First-principles data

Compound, Space group, Case, Theory, Result
cobalt phosphosulfide, #31, -, PBE0, calculated direct band gap 2.479 eV; median photon energy hν for optical transitions 5.071 eV
PdS2Br6, #2, under 2 GPa, B1WC, calculated direct band gap 2.069 eV